Relaxed structures from a DFT study of the reaction SiH3CH3* → SiH2CH3* + H* on Si-terminated NbSi2(10-12) precovered with 5.2 I per nm²

They can include metastable forms and reference structures, such as a clean host or a free molecule. Learned potentials proposed many of the starting structures, and made any amorphous part.

A slab (I8Nb27Si60), relaxed in rev-vdW-DF2 with the first 45 atoms held:
95
Lattice="14.3393 0 0 -4.658 10.7008 0 0 0 25" pbc="T T F"
Si 10.837 1.617 6
Si 6.56 2.243 6.037
Si -0.275 5.184 6
Si 9.787 5.81 6.037
Si 2.952 8.751 6
Si -1.325 9.377 6.037
Si 13.782 0.504 6.487
Si 2.67 4.071 6.487
Si 5.897 7.638 6.487
Nb 8.364 0.541 6.881
Si 4.105 1.081 6.863
Nb 11.592 4.108 6.881
Si 7.332 4.648 6.863
Nb 0.479 7.674 6.881
Si 10.559 8.215 6.863
Nb 0.284 2.986 7.313
Nb 3.511 6.553 7.313
Nb 6.738 10.12 7.313
Nb 1.702 0.082 7.744
Nb 4.929 3.648 7.744
Nb 8.156 7.215 7.744
Si 9.119 3.031 7.763
Si -1.993 6.598 7.763
Si 1.234 10.165 7.763
Si 12.238 1.901 8.138
Si 1.126 5.468 8.138
Si 4.353 9.035 8.138
Si 6.803 2.023 8.588
Si 2.526 2.649 8.626
Si 10.03 5.59 8.588
Si 5.753 6.216 8.626
Si -1.082 9.157 8.588
Si 8.981 9.783 8.626
Si 9.748 0.911 9.076
Si -1.364 4.478 9.076
Si 1.863 8.045 9.076
Nb 4.331 0.947 9.47
Si 0.071 1.487 9.451
Nb 7.558 4.514 9.47
Si 3.298 5.054 9.451
Nb 10.785 8.081 9.47
Si 6.525 8.621 9.451
Nb 10.589 3.393 9.901
Nb -0.523 6.96 9.901
Nb 2.704 10.526 9.901
Nb 12.007 0.505 10.286
Si 5.098 3.434 10.329
Nb 0.903 4.066 10.284
Si 8.324 6.995 10.335
Nb 4.128 7.634 10.287
Si -2.795 10.567 10.332
Si 8.216 2.304 10.7
Si 11.447 5.861 10.704
Si 0.342 9.43 10.708
Si 12.84 3.078 11.155
Si 1.725 6.637 11.155
Si 9.141 9.544 11.244
Si 4.947 10.204 11.153
Si 2.691 2.417 11.255
Si 5.91 5.972 11.263
Si 5.737 1.312 11.751
Si 8.937 4.857 11.755
Si -2.156 8.438 11.762
Nb 0.271 1.398 12.002
Nb 3.504 4.954 11.996
Nb 6.728 8.52 12.003
Si 10.448 1.851 12.138
Si -0.64 5.427 12.188
Si 2.6 8.997 12.19
Nb 3.355 0.206 12.441
Nb 6.605 3.751 12.432
Nb 9.807 7.334 12.457
Nb 8.018 0.855 12.846
Nb 11.213 4.386 12.805
Nb 0.123 7.952 12.847
Si 12.263 0.378 12.903
Si 1.146 3.914 12.912
Si 4.398 7.481 12.913
Si 4.227 2.766 13.125
Si 7.462 6.314 13.116
Si -3.664 9.898 13.107
Si -2.201 6.67 13.545
Si 1.035 10.257 13.518
Si 9.05 3.175 13.627
Si 2.133 6.46 13.737
Si 5.359 10.073 13.741
Si -1.233 2.841 13.762
I 3.139 1.521 15.114
I 9.616 8.697 15.115
I 6.648 4.982 15.168
I 6.924 0.484 15.56
I -0.92 7.606 15.573
I -0.828 2.257 16.202
I 2.626 5.822 16.151
I 5.77 9.377 16.154
